Calculated properties

Al$_4$Ga$_2$O$_9$ (P$\bar{3}$c1)
functional: DFT-HSE06
V/N: 8.8 Å3/atom

ordered Mg$_{0.75}$Zn$_{0.25}$O (Pm$\bar{3}$m), temperature: 300, grain: 20
functional: DFT-r2SCAN
lattice thermal conductivity along [001] at 300 K obtained by solving the BTE with r2SCAN force constants: 23.00 W/(m K)

CuLaO$_2$ (P6$_3$/mmc), temperature: 300
functional: Boltzmann equation in r²SCAN
directionally averaged lattice contribution to the thermal conductivity at 300 K (DFT, r2SCAN): 13.6 W/(m K)
r2SCAN BTE phonon thermal conductivity κ$_{ph}$ in the direction of poorest heat conduction at 300 K: 12.73 W/(m K)
ratio of κ$_L$ in the most conductive direction to that in the least conductive at 300 K (Boltzmann transport, r²SCAN): 1.21
average phonon broadening relative to mode frequency at 300 K from the BTE with the r2SCAN functional: 2.51 %
off-diagonal share of the lattice thermal conductivity at 300 K from r2SCAN Boltzmann transport: 0.97 %

Ra2SiSb4 (I-42d)
functional: DFT-r2SCAN
shear modulus: 17 GPa
Young's modulus E: 44 GPa

Po$_2$Te$_3$ (R$\bar{3}$m), (01$\bar{1}$8) slab
functional: r²SCAN+rVV10
surface energy per unit area: 0.29 J/m²

L12 Al$_3$Li
functional: DFT-r2SCAN
net magnetization: 0.00 μB per atom

Cu$_2$SO$_4$ (Fddd), element: O, hole: whole
functional: r²SCAN, with a whole hole
O K-edge E$_0$ (first inflection, FCH): 534.1 eV
energy of the first absorption maximum at the oxygen K edge in the full-core-hole (FCH) approximation: 536.9 eV
cross-section σ at the first oxygen K-edge NEXAFS peak with a full 1s hole: 1.898 Mb
position of the most intense feature in the oxygen K-edge spectrum calculated with a full 1s hole: 536.9 eV

Fe3Rh (I4/mmm), (103) surface
functional: DFT-r2SCAN
work function φ: 3.92 eV

Rh$_3$Ti$_4$ (R$\bar{3}$)
functional: DFT-r2SCAN
V/N: 14.8 Å3/atom

Rb$_2$Si$_2$O$_5$ (R$\bar{3}$)
functional: DFT-HSE06
calculated band gap: 5.89 eV

MgAs2Te2Se2 (Pnma)
functional: vdW-DF-cx
V/N: 26.8 Å3/atom

HfLuN$_2$ (R$\bar{3}$m)
functional: DFT-r2SCAN
formation energy per atom: -2.03 eV/atom